Computed values

NiAl2O4 (nickel aluminum oxide) in Imma, no. 74, (211) face
functional: r2SCAN+U
surface energy: 1.7 J/m2

(1-10) intermetallic LiSr3Pd surface in P-1, no. 2
functional: r²SCAN
surface energy: 0.4 J/m2

(010) Cu2CdSiTe3Se surface in Cm, no. 8
functional: r2SCAN+rVV10
surface energy: 0.6 J/m2

MnFe3Si4 (manganese iron silicide) in R3, no. 146, (11-23) face
functional: r²SCAN
surface energy: 2.0 J/m2

Y2Ir2Ge (yttrium iridium germanide) in C2/c, no. 15, (001) face
functional: r²SCAN
surface energy: 1.4 J/m2

(110) intermetallic Fe13Co3 surface in Pm-3m, no. 221
functional: r²SCAN
surface energy: 2.6 J/m2

Tb2MgIr2 in C2/c, (11-1) surface
functional: r²SCAN
surface energy: 1.3 J/m2

Mo2BeB in Amm2, (120) surface
functional: r²SCAN
surface energy: 3.6 J/m2

Bi5Zr2O12 (bismuth zirconium oxide) in C2/m, no. 12, (001) face
functional: r2SCAN+rVV10
surface energy: 0.5 J/m2

(21-30) intermetallic BaPt surface in P63/mmc, no. 194
functional: r²SCAN
surface energy: 0.7 J/m2

(31-2) AsSe2 surface in C2/m, no. 12
functional: r2SCAN+rVV10
surface energy: 0.3 J/m2

(20-1) intermetallic La2Pd4Al3 surface in C2/m, no. 12
functional: r²SCAN
remark: perhaps lowered by a distortion
surface energy: 1.2 J/m2

(101) AgHg2BSe4 surface in I-42m, no. 121
functional: r2SCAN+rVV10
remark: perhaps lowered by a distortion
surface energy: 0.4 J/m2

Mn3Pt in P63/mmc, (10-11) surface
functional: r²SCAN
surface energy: 1.8 J/m2

(211) antiperovskite Fe3CuN surface
functional: r²SCAN
surface energy: 1.9 J/m2

MnCr2O4 in Fd-3m, (100) surface
functional: r2SCAN+U+rVV10
remark: may be polar
surface energy: 2.2 J/m2

(021) NaLiAs2S4 surface in P1, no. 1
functional: r²SCAN
surface energy: 0.2 J/m2

(101) P4O7 surface in P21/c, no. 14
functional: r2SCAN+rVV10
surface energy: 0.2 J/m2

(100) Mg2Rh5SiB2 surface in P4/mbm, no. 127
functional: r²SCAN
surface energy: 2.1 J/m2

(110) Zn16Ge15SiAs8P24 surface in P1, no. 1
functional: r²SCAN
surface energy: 0.9 J/m2

ScZr2In in I4/mmm, (100) surface
functional: r2SCAN+rVV10
surface energy: 1.7 J/m2

(01-15) intermetallic Li3AgSn surface in R3m, no. 160
functional: r2SCAN+rVV10
surface energy: 0.8 J/m2

(001) Dion–Jacobson phase CsSr2Nb3O10 surface
functional: r²SCAN
remark: may be polar
surface energy: 1.3 J/m2

La2Al3Si in Pmm2, (010) surface
functional: r²SCAN
surface energy: 1.4 J/m2

KNaSe (potassium sodium selenide) in Pnma, no. 62, (101) face
functional: r2SCAN+rVV10
surface energy: 0.4 J/m2

AgTe2 (silver telluride) in C2/m, no. 12, (101) face
functional: r2SCAN+rVV10
surface energy: 0.4 J/m2

Ga2Sn2S5 (gallium tin sulfide) in Pna21, no. 33, (100) face
functional: r²SCAN
surface energy: 0.3 J/m2

(001) MgNi15Si8O32 surface in C2/m, no. 12, same facet, different termination
functional: r2SCAN+U
remark: may be polar
surface energy: 2.4 J/m2

AgZn2GaSe4 (silver zinc gallium selenide) in I-42m, no. 121, (101) face
functional: r²SCAN
surface energy: 0.5 J/m2

Li5Cu2Ni3O10 (lithium copper nickel oxide) in P-1, no. 2, (100) face
functional: r²SCAN
surface energy: 1.1 J/m2

Fe7Ni3 in P4/mmm, (105) surface
functional: r²SCAN
surface energy: 2.4 J/m2

Y4Al2O9 (yttrium aluminum oxide) in P21/c, no. 14, (11-1) face
functional: r²SCAN
surface energy: 1.4 J/m2